orthorhombic Ir₂AsPO₈ [Imm2, #44]; MACE-MPA-0 (machine-learned potential) (remark: doubtful: the cell and its end members may not have kept one structure); IrAsO₄–IrPO₄ mixing energy (I41md endmembers as reference): -5.882 meV per atom